First-principles data

Formula	Symmetry	Case	Functional	Remark	Result
indium gallium aluminum nitride In₂GaAlN₄	Pm	neutral vacancy on the aluminum sublattice (V_Al), 32 atoms per supercell	DFT-PBE	-	net spin moment of the cell 3 μB; largest spin moment on one atom 0.478 μB
silicon carbide	Cm	antimony incorporated on the silicon sublattice (Sb_Si) (site 3 of 4), 1 of 16 replaced	DFT-PBEsol	-	net spin moment of the cell 0.999 μB; largest spin moment on one atom 0.135 μB
ScLuSi₂O₇	C2	neutral lutetium self-interstitial (Luᵢ), 33 atoms per supercell	DFT (r2SCAN)	-	net spin moment of the cell 1 μB; largest spin moment on one atom 0.164 μB
indium gallium aluminum arsenide InGa₃AlAs₅	P1	neutral gallium-on-arsenic antisite (Ga_As) (next to 1 Al, 2 Ga and 1 In), 30 atoms per supercell	PBE+D3	-	net spin moment of the cell 0.002 μB; largest spin moment on one atom 0.000 μB
MgCdSe2	P3m1	Sb substituting for Se (next to 3 Cd and 1 Mg), 1 in 18	DFT-PBE	-	net spin moment of the cell 1 μB; largest spin moment on one atom 0.210 μB
Ga₄Se₃S	Imm2	neutral vacancy on the gallium sublattice (V_Ga) (site 1 of 4), 32 atoms per supercell	optB88-vdW	doubtful: the moment doesn't fit the electron count, so bands are partly filled on this k-mesh	net spin moment of the cell 0.578 μB; largest spin moment on one atom 0.194 μB
Zn2SiO4	I-42d	neutral Zn vacancy, 28-atom cell	DFT-PBE	-	net spin moment of the cell 2 μB; largest spin moment on one atom 0.193 μB
B20 cobalt monosilicide	-	neutral vacancy on the silicon sublattice (V_Si), 32 atoms per supercell	DFT-PBE	doubtful: the moment doesn't fit the electron count, so bands are partly filled on this k-mesh	net spin moment of the cell 3.818 μB; largest spin moment on one atom 0.340 μB
BiSbSeTe₂	-	arsenic incorporated on the tellurium sublattice (As_Te) (site 2 of 4) in a sheet, 1 of 8 replaced	PBE+D3(BJ)	doubtful	net spin moment of the cell 0.973 μB
Na₃Cl₂I	P3̄m1	sulfur incorporated on the iodine sublattice (S_I), 1 of 4 replaced	RPBE+D3	doubtful	net spin moment of the cell 1 μB
GeSi₂N₄	Cc	neutral nitrogen self-interstitial (Nᵢ), 28 atoms per supercell	DFT-PBEsol	-	net spin moment of the cell 1 μB; largest spin moment on one atom 0.298 μB
Ge2As2Te5	P-3m1	neutral Ge-on-As antisite, 36-atom cell	PBEsol0	doubtful	net spin moment of the cell 0.498 μB; largest spin moment on one atom 0.040 μB
willemite-II Si3N4	I-43d	Ga substituting for Si, 1 in 12	SCAN	-	net spin moment of the cell 1 μB; largest spin moment on one atom 0.080 μB
magnesium zinc oxide Mg₂Zn₅O₇	R3m	neutral vacancy on the zinc sublattice (V_Zn) (site 3 of 5), 42 atoms per supercell	r²SCAN+D4	-	net spin moment of the cell 1.986 μB; largest spin moment on one atom 0.356 μB
Mo₃WS₄Te₄	P3m1	chlorine incorporated on the sulfur sublattice (Cl_S) (site 3 of 4), 1 of 16 replaced	rVV10	doubtful	net spin moment of the cell 0.235 μB; largest spin moment on one atom 0.072 μB
xenotime YPO4	I41/amd	F substituting for O, 1 in 24	DFT-PBEsol	-	net spin moment of the cell 1 μB; largest spin moment on one atom 0.122 μB
indium arsenide	P3m1	manganese incorporated on the indium sublattice (Mn_In), 1 of 18 replaced	DFT-PBEsol	doubtful: the moment doesn't fit the electron count, so bands are partly filled on this k-mesh	net spin moment of the cell 3.778 μB; largest spin moment on one atom 3.471 μB
rubidium calcium tin chloride Rb₂CaSnCl₆	R3	strontium incorporated on the rubidium sublattice (Sr_Rb) (site 1 of 2), 1 of 6 replaced	DFT (LDA)	-	net spin moment of the cell 1 μB; largest spin moment on one atom 0.273 μB
antifluorite sodium telluride	-	neutral sodium-on-tellurium antisite (Na_Te), 24 atoms per supercell	DFT-PBEsol	-	net spin moment of the cell 0.926 μB; largest spin moment on one atom 0.022 μB
GaIn₃Se₂S₂	P3m1	cadmium incorporated on the indium sublattice (Cd_In) (next to 1 In and 3 S), 1 of 12 replaced	HSE03	doubtful	net spin moment of the cell 0.500 μB; largest spin moment on one atom 0.062 μB
manganese hafnium oxide MnHfO₃	R3c	indium incorporated on the manganese sublattice (In_Mn), 1 of 8 replaced	DFT (LDA)	-	net spin moment of the cell 4.021 μB; largest spin moment on one atom 3.803 μB
Cs₂ClBr	P4/mmm	neutral vacancy on the cesium sublattice (V_Cs), 32 atoms per supercell	DFT-PBEsol	doubtful: the moment doesn't fit the electron count, so bands are partly filled on this k-mesh	net spin moment of the cell 0.719 μB; largest spin moment on one atom 0.051 μB
ilmenite-type sodium niobate	R3̄	neutral niobium-on-sodium antisite (Nb_Na), 40 atoms per supercell	DFT-PBE	-	net spin moment of the cell 2 μB; largest spin moment on one atom 1.155 μB
silica	P1	arsenic incorporated on the oxygen sublattice (As_O) (site 3 of 8), 1 of 16 replaced	DFT-PBE	-	net spin moment of the cell 1 μB; largest spin moment on one atom 0.316 μB
indium gallium nitride In₅GaN₆	P31m	mercury incorporated on the indium sublattice (Hg_In) (site 2 of 2), 1 of 15 replaced	BLYP	doubtful	net spin moment of the cell 0.000 μB; largest spin moment on one atom 0.000 μB
W₂SSe₃	P3m1	neutral vacancy on the tungsten sublattice (V_W) (next to 6 Se), 24 atoms per supercell	PBE+D3(BJ)	doubtful: the moment doesn't fit the electron count, so bands are partly filled on this k-mesh	net spin moment of the cell 0.746 μB; largest spin moment on one atom 0.058 μB
orthorhombic calcium manganite	-	nitrogen incorporated on the oxygen sublattice (N_O) (5-fold site), 4.17% N substitution	optB88-vdW	not the ground state	net spin moment of the cell 23 μB; largest spin moment on one atom 2.693 μB
Bi₃SbTe₆	-	tin incorporated on the bismuth sublattice (Sn_Bi) (site 2 of 3) in a sheet, 1 of 6 replaced	DFT (r2SCAN)	doubtful: the moment doesn't fit the electron count, so bands are partly filled on this k-mesh	net spin moment of the cell 0.778 μB; largest spin moment on one atom 0.112 μB
CdZnO2	Cm	Mn substituting for Zn, under +3% of biaxial strain in the (10-10) plane (on the ordered crystal's own axes), 11.1% Mn	DFT (r2SCAN)	-	net spin moment of the cell 4.926 μB; largest spin moment on one atom 3.902 μB
zinc-blende gallium nitride	F4̄3m	lead incorporated on the gallium sublattice (Pb_Ga), 1 of 16 replaced	DFT-PBE	doubtful	net spin moment of the cell 0.593 μB; largest spin moment on one atom 0.082 μB
rubidium bromide	P4/mmm	selenium incorporated on the bromine sublattice (Se_Br), 6.25% Se-doped, under +1% (001) epitaxial strain	WC	-	net spin moment of the cell 1 μB; largest spin moment on one atom 0.792 μB
LiAl5O8	Pmna	neutral Al vacancy (site 3 of 3), 28-atom cell	DFT-PBE	-	net spin moment of the cell 3 μB; largest spin moment on one atom 0.512 μB